1. gaseous GaCl2(iPr-amd), name: dichloro(N,N'-diisopropylacetamidinato)gallium: ωB97X-D3(BJ) zero-point vibrational energy (ZPVE) 6.783 eV
2. gaseous Te(NH2)(NHtBu), name: amido(tert-butylamido)tellurium: ωB97X-D3(BJ) zero-point vibrational energy (ZPVE) 4.491 eV
3. gaseous Hf(OMe)3(OSiMe3), name: trimethoxo(trimethylsiloxo)hafnium: ωB97X-D3(BJ) zero-point vibrational energy (ZPVE) 6.529 eV
4. gaseous TiCl3(hmds)⁻, doublet, anion of: (bis(trimethylsilyl)amido)trichlorotitanium: ωB97X-D3(BJ) zero-point vibrational energy (ZPVE) 6.369 eV
5. gaseous MoF5(NiPr2), name: (diisopropylamido)pentafluoromolybdenum: ωB97X-D3(BJ) zero-point vibrational energy (ZPVE) 5.711 eV
6. gaseous CoFCl(tmeda)⁺, quintet, cation of: chlorofluoro(tetramethylethylenediamine)cobalt: ωB97X-D3(BJ) zero-point vibrational energy (ZPVE) 6.352 eV
7. gaseous YCp2(SiH3), name: bis(cyclopentadienyl)(silyl)yttrium: ωB97X-D3(BJ) zero-point vibrational energy (ZPVE) 5.234 eV
8. gaseous SbCl2(OSiMe3)⁻, doublet, anion of: dichloro(trimethylsiloxo)antimony: ωB97X-D3(BJ) zero-point vibrational energy (ZPVE) 3.190 eV
9. gaseous SnF4(C2H4)⁻, doublet, in loosely held pieces, anion of: (ethylene)tetrafluorotin: ωB97X-D3(BJ) zero-point vibrational energy (ZPVE) 1.595 eV
10. gaseous GaCl2(NiPr2)⁺, doublet, cation of: dichloro(diisopropylamido)gallium: ωB97X-D3(BJ) (remark: the ion is at best metastable) zero-point vibrational energy (ZPVE) 5.387 eV
11. gaseous Sb(tBu)Cl2, name: (tert-butyl)dichloroantimony: ωB97X-D3(BJ) zero-point vibrational energy (ZPVE) 3.389 eV
12. gaseous MgPh2⁺, doublet, cation of: diphenylmagnesium: ωB97X-D3(BJ) zero-point vibrational energy (ZPVE) 4.928 eV
13. gaseous MnCp(CO)2(PF3)⁺, doublet, cation of: dicarbonyl(cyclopentadienyl)(trifluorophosphine)manganese: ωB97X-D3(BJ) zero-point vibrational energy (ZPVE) 3.124 eV